Computed values

r2SCAN meta-GGA gives tetragonal Ta₄WCr in P4/mmm, #123 a distance between the nearest tantalum and chromium atoms of 2.71 Å and a distance between the nearest tantalum and tungsten atoms of 2.77 Å. r2SCAN meta-GGA predicts that monoclinic SrAgZn in C2/m, #12 has a distance between the nearest silver and zinc atoms of 2.71 Å and a distance between the nearest strontium and silver atoms of 3.26 Å. r2SCAN meta-GGA gives tetragonal SrPtN in P4₂/mmc, #131 a distance between the nearest platinum and nitrogen atoms of 1.91 Å and a distance between the nearest strontium and nitrogen atoms of 2.71 Å. r2SCAN meta-GGA gives monoclinic KSrB₅O₉ in P2₁/c, #14 a distance between the nearest boron and oxygen atoms of 1.34 Å, a distance between the nearest strontium and oxygen atoms of 2.53 Å and a distance between the nearest potassium and oxygen atoms of 2.65 Å.